Simulation summary

formula; space group; functional; result
Zr₇Pd₃; P6₃mc; r2SCAN; "average net Bader charge per Zr atom 0.93 e; average net Bader charge per Pd atom -2.17 e"
Ca₂Ni₃SnGe; Pmma; r2SCAN; N(E_F) with SOC 0.53 per eV per atom
ZrFeCoSn; F-43m; r2SCAN; "reflectance dip wavelength 580 nm; R at the reflectance dip 42 %"
SrNi₂IrGa₄; R3̄m; r2SCAN; "spectral reflectance R(λ) at 450 nm 42 %; spectral reflectance R(λ) at 550 nm 48 %; spectral reflectance R(λ) at 633 nm 55 %; spectral reflectance R(λ) at 650 nm 56 %"